Simulation summary

Formula & Symmetry & Case & Functional & Remark & κ$_{L}$ reduction at 300 K [%] & Excess thermal resistivity at 300 K [m K/kW] \\
\hline
GaP & - & Mg$_{\mathrm{Ga}}$ center, charge -1, defect conc. 1E20 cm-3, w/o free-carrier scattering & HSE06 (partly with r²SCAN force constants) + T-matrix and Boltzmann transport & the same calculation in r2SCAN missed its lab check on dopants that give free carriers; the defect's scattering is probably a little low & 45 & 7.2 \\
zinc-blende InAs & F-43m & Fe on In's site, neutral, 5 unpaired electrons, 1e20 defects/cm³ & HSE06 (partly with r²SCAN force constants) + T-matrix and Boltzmann transport & the same calculation in r2SCAN missed its lab check; leaves out scattering by the defect's spin or reorientation & 24 & 11 \\
4H-SiC & - & Se$_{\mathrm{C}}$ center, 4H polytype, C(h) site, q = +2, no phonon-carrier scattering, defect concentration 1×10²⁰ cm⁻³, directionally averaged & r²SCAN + T-matrix and Boltzmann transport & this method missed its lab check on dopants that give free carriers; the defect's scattering is probably a little low & 58 & 3.3 \\
diamond cubic Si & Fd-3m & interstitial F, charge -1, no free-carrier scattering, 1e20 defects/cm³ & r²SCAN + T-matrix and Boltzmann transport & this method missed its lab check on dopants that give free carriers & 36 & 3.5 \\